DFT results

* Ba₃Bi₀.₇₅Sb₀.₂₅N in #194, random alloy: HSE06 hybrid DFT theoretical band gap bowing parameter 0.01 eV
* Bi₂Sb₂GeTe₇ in #164, random alloy: HSE06 hybrid DFT theoretical band gap bowing parameter -0.06 eV
* Bi₁.₄₂₉Sb₂.₅₇₁GeTe₇ in #164, random alloy: HSE06 hybrid DFT theoretical band gap bowing parameter -0.04 eV
* Cd₀.₆₂₅Mg₀.₃₇₅GeAs₂ in #122, random alloy: HSE06 hybrid DFT theoretical band gap bowing parameter 0.03 eV